First-principles data

r2SCAN meta-GGA run on Hf4SnAsN2 in P-6m2 finished: reflectivity for light of wavelength 450 nm = 51 %, reflectivity for light of wavelength 550 nm = 56 %, reflectivity for light of wavelength 633 nm = 56 %, reflectivity for light of wavelength 650 nm = 55 %
r2SCAN meta-GGA run on NbRh2Zn in Pmmn, No. 59 finished: reflectivity for light of wavelength 450 nm = 57 %, reflectivity for light of wavelength 550 nm = 57 %, reflectivity for light of wavelength 633 nm = 56 %, reflectivity for light of wavelength 650 nm = 56 %
r2SCAN meta-GGA run on Ru2NbIn in P4/mmm finished: reflectivity for light of wavelength 450 nm = 54 %, reflectivity for light of wavelength 550 nm = 58 %, reflectivity for light of wavelength 633 nm = 57 %, reflectivity for light of wavelength 650 nm = 56 %
r2SCAN meta-GGA run on MgCuAl3 in P21/m, No. 11 finished: reflectivity for light of wavelength 450 nm = 81 %, reflectivity for light of wavelength 550 nm = 79 %, reflectivity for light of wavelength 633 nm = 79 %, reflectivity for light of wavelength 650 nm = 80 %